DFT results

## Pb₄Al₂O₇ (P-3)
r2SCAN results
energy of the lowest opposite-spin conduction state above the conduction band minimum: 0.00 eV
CB to CB+1 separation ΔE at the CBM k-point: 1.82 eV
minimum VB1–VB2 splitting over states near the VBM: 0.76 eV
lowest hole effective mass in any crystal direction: 0.50 mₑ
effective hole mass m_h* along the direction of largest mass: 0.66 mₑ
magnitude of the exchange splitting of the valence band edge: 0.00 eV

## ZnCN2 (I-4m2)
a calculation of effective masses (r2SCAN on HSE06's structure, without spin-orbit coupling) results
energy of the lowest opposite-spin conduction state above the conduction band minimum: 0.00 eV
CB to CB+1 separation ΔE at the CBM k-point: 3.48 eV
minimum VB1–VB2 splitting over states near the VBM: 0.00 eV
lowest hole effective mass in any crystal direction: 0.53 mₑ
effective hole mass m_h* along the direction of largest mass: 1.43 mₑ
magnitude of the exchange splitting of the valence band edge: 0.00 eV

## Bi₂GeO₅ (Cmc2₁)
a calculation of effective masses (r2SCAN on HSE06's structure, without spin-orbit coupling) results
energy of the lowest opposite-spin conduction state above the conduction band minimum: 0.00 eV
CB to CB+1 separation ΔE at the CBM k-point: 1.07 eV
minimum VB1–VB2 splitting over states near the VBM: 0.12 eV
lowest hole effective mass in any crystal direction: 1.09 mₑ
effective hole mass m_h* along the direction of largest mass: 7.90 mₑ
magnitude of the exchange splitting of the valence band edge: 0.00 eV

## ordered K₀.₂₅Na₀.₇₅PtAsS₂ (P1)
r2SCAN results
energy of the lowest opposite-spin conduction state above the conduction band minimum: 0.00 eV
CB to CB+1 separation ΔE at the CBM k-point: 0.30 eV
minimum VB1–VB2 splitting over states near the VBM: 0.02 eV
lowest hole effective mass in any crystal direction: 0.81 mₑ
effective hole mass m_h* along the direction of largest mass: 4.78 mₑ
magnitude of the exchange splitting of the valence band edge: 0.00 eV

## BaCaHfO₄ (Cmcm)
a calculation of effective masses (r2SCAN on HSE06's structure, without spin-orbit coupling) results
energy of the lowest opposite-spin conduction state above the conduction band minimum: 0.00 eV
CB to CB+1 separation ΔE at the CBM k-point: 0.14 eV
minimum VB1–VB2 splitting over states near the VBM: 0.00 eV
lowest hole effective mass in any crystal direction: 0.86 mₑ
effective hole mass m_h* along the direction of largest mass: 33.82 mₑ
magnitude of the exchange splitting of the valence band edge: 0.00 eV

## BaLaAlO₄ (Pnma)
a calculation of effective masses (r2SCAN on HSE06's structure, without spin-orbit coupling) results
energy of the lowest opposite-spin conduction state above the conduction band minimum: 0.00 eV
CB to CB+1 separation ΔE at the CBM k-point: 0.65 eV
minimum VB1–VB2 splitting over states near the VBM: 0.00 eV
lowest hole effective mass in any crystal direction: 1.21 mₑ
magnitude of the exchange splitting of the valence band edge: 0.00 eV
splitting between the top two valence bands at the VBM: 0.00 eV

## KBaSnTaO₆ (F-43m)
a calculation of effective masses (r2SCAN on HSE06's structure, without spin-orbit coupling) results
energy of the lowest opposite-spin conduction state above the conduction band minimum: 0.00 eV
CB to CB+1 separation ΔE at the CBM k-point: 0.48 eV
minimum VB1–VB2 splitting over states near the VBM: 0.00 eV
lowest hole effective mass in any crystal direction: 2.07 mₑ
effective hole mass m_h* along the direction of largest mass: 2.07 mₑ
magnitude of the exchange splitting of the valence band edge: 0.00 eV

## K₆Ta₄O₁₃ (P4/mmm)
a calculation of effective masses (r2SCAN on HSE06's structure, without spin-orbit coupling) results
energy of the lowest opposite-spin conduction state above the conduction band minimum: 0.00 eV
CB to CB+1 separation ΔE at the CBM k-point: 2.02 eV
minimum VB1–VB2 splitting over states near the VBM: 0.00 eV
lowest hole effective mass in any crystal direction: 1.44 mₑ
magnitude of the exchange splitting of the valence band edge: 0.00 eV
splitting between the top two valence bands at the VBM: 0.02 eV